Computed values

Calculations on Ga at a substitutional site (Ga_Sb) in rhombohedral Sb (1 in every 32 substituted) with PBE (remark: doubtful) yield a D(E) averaged from about 0.4 eV below to about 0.4 eV above EF of 0.245 states/eV per atom.
With PBE, we obtain for TaTi3Si4 (space group Pmmm) a D(E) averaged from about 0.4 eV below to about 0.4 eV above EF of 0.598 states/eV per atom.
With r2SCAN+rVV10, we obtain for S substituting for P (next to 6 Nb) in TaNb3As2P2 (space group Pmm2) (12.5% S) a D(E) averaged from about 0.4 eV below to about 0.4 eV above EF of 0.251 states/eV per atom.
Calculations on Ba substituting for Cs in CsHg2 (space group Fd-3m) (1 in 8) with r2SCAN (remark: doubtful) yield a D(E) averaged from about 0.4 eV below to about 0.4 eV above EF of 0.716 states/eV per atom.
With PBE, we obtain for the (11-20) RhGe surface (space group P6_3mc) (7.4 Å thick film) a D(E) averaged from about 0.4 eV below to about 0.4 eV above EF of 0.501 states/eV per atom.
Calculations on a substitutional Sb impurity at the S site (Sb_S) (next to 3 Mo) in MoVS4 (space group P-6m2) (1 in every 16 substituted) with vdW-DF2 yield a D(E) averaged from about 0.4 eV below to about 0.4 eV above EF of 0.464 states/eV per atom, a spin polarization around the Fermi energy of -16.87 %, a total spin magnetic moment of the cell of 2.263 Bohr magnetons and a maximum site-projected spin moment of 0.632 Bohr magnetons.
Calculations on Hf2TiN3 (space group R32) with PBE yield a D(E) averaged from about 0.4 eV below to about 0.4 eV above EF of 0.676 states/eV per atom.
With r2SCAN, we obtain for Au4Al5Zn3 (space group P-42m) a D(E) averaged from about 0.4 eV below to about 0.4 eV above EF of 0.332 states/eV per atom.
With WC, we obtain for a substitutional Zn impurity at the Si site (Zn_Si) (site 3 of 4) in TiVSi4 (space group P2_1/m) (12.5% Zn doping) a D(E) averaged from about 0.4 eV below to about 0.4 eV above EF of 0.368 states/eV per atom.
Calculations on HfTa3C4 (space group Pm-3m) with RPBE yield a D(E) averaged from about 0.4 eV below to about 0.4 eV above EF of 0.319 states/eV per atom.
Calculations on a substitutional Br impurity at the S site (Br_S) (next to 2 Pd and 1 Pt) in PtPdTe2S2 (space group Pm) (1 in every 8 substituted) with r2SCAN+D3(BJ) yield a D(E) averaged from about 0.4 eV below to about 0.4 eV above EF of 0.366 states/eV per atom.
Calculations on HfWN (space group P31m) with WC yield a D(E) averaged from about 0.4 eV below to about 0.4 eV above EF of 0.309 states/eV per atom.
With PBEsol, we obtain for RuNiSi4 (space group C2/m) a D(E) averaged from about 0.4 eV below to about 0.4 eV above EF of 0.261 states/eV per atom.
With RPBE, we obtain for cubic Laves phase ZrNi2 a D(E) averaged from about 0.4 eV below to about 0.4 eV above EF of 1.019 states/eV per atom.
Calculations on a substitutional As impurity at the Ge site (As_Ge) (site 3 of 5) in SnGe (space group Imm2) (1 in every 15 substituted) with LDA yield a D(E) averaged from about 0.4 eV below to about 0.4 eV above EF of 0.137 states/eV per atom.
Calculations on a substitutional Ir impurity at the Pt site (Ir_Pt) (4-fold site) in LaPt2GeSi (space group P4/nmm) (25% Ir doping) with PBE yield a D(E) averaged from about 0.4 eV below to about 0.4 eV above EF of 0.499 states/eV per atom.